Computed values

thermal atomic layer deposition of NiSi on the Ni/Si-terminated NiSi(111) surface using sequential bis(ethylcyclopentadienyl)nickel, Si2Cl6 and H2 pulses, doses: 10 Pa for 2 s then 100 Pa for 10 s then 100 Pa for 10 s, with 5 s purges by a mean-field microkinetic model on rev-vdW-DF2 (worse than guessing on published processes) (remark: this model missed its lab check; growth from the precursor alone may be false; the model has no sink for the precursor's carbon, so any that stays limits growth; no growth of NiSi; that may be false, as this functional puts deposition too far uphill) -> net Ni growth per cycle (100 °C) 0.025 atoms/nm², net Si growth per cycle (100 °C) 0.0091 atoms/nm²